chalcopyrite zinc silicon phosphide, (110) surface; DFT-r2SCAN; ionization energy: 5.79 eV
BiLi3Pd4 (space group #139); DFT-r2SCAN; volume: 14.9 Å³ per atom
Ti2Ta3B6 (space group Cmmm); DFT-r2SCAN; shear modulus: 232 GPa; Young's modulus: 545 GPa
B3Co10Fe (space group #225); DFT-r2SCAN; largest atomic moment: 3.12 μB; magnetisation: 1.47 T; size of the spin polarisation at Fermi level: 68 %; lead of parallel spins over the best other order: 96 meV per magnetic atom
FeNb (space group #166); DFT-r2SCAN; shear modulus: 84 GPa; Young's modulus: 217 GPa
Mn4Ni2O12Zn3 (space group #15); r2SCAN+U; shear modulus: 70 GPa; Young's modulus: 187 GPa
N8Y5Zr3 (space group #166); DFT-r2SCAN; bulk modulus: 204 GPa
F6MnPb (space group #225); DFT-r2SCAN; largest atomic moment: 2.47 μB; magnetisation: 0.00 T; lead of parallel spins over the best other order: -3 meV per magnetic atom
LiGdMo2O8 (space group I-4); r2SCAN+U; density: 5.38 g/cm³; energy above competing phases: 5 meV/atom; vs experiment: LiGdMo2O8 (scheelite, I41/a): density = 5.25 g/cm³ (single crystal, X-ray)
YB6 (space group Pm-3m); DFT-r2SCAN; magnetic moment: 0.00 μB per atom
TiMoAs2 (space group Pmc21); DFT-r2SCAN; shear modulus: 86 GPa; Young's modulus: 215 GPa
Zn4BeS5 (space group I-4m2); r2SCAN+rVV10; volume: 18.3 Å³ per atom
rock-salt barium polonide; the relaxation of a second structure type (r2SCAN); theoretical functional's gap in the zinc-blende form: 2.41 eV
BrTeY (space group #59); DFT-HSE06; theoretical least direct gap: 2.13 eV
AsRuTe (space group #14); DFT-r2SCAN; formation energy: -0.48 eV per atom
AgPS3 (space group #12); r2SCAN+rVV10; density: 3.72 g/cm³; energy above competing phases: -1 meV/atom; cohesive energy: 3.43 eV/atom